When Pt3NiAl4 (space group R3) (+3% uniaxial strain along [11-20], other dimensions held) is calculated with PBE (remark: doubtful), the electronic density of states near the Fermi level (within about 0.2 eV) is 0.221 states/eV per atom. We ran PBEsol on ZnTe (space group P63/mmc) and found that its electronic density of states near the Fermi level (within about 0.2 eV) is 0.278 states/eV per atom and its average band velocity magnitude at E_F is 5.706 10⁵ m/s.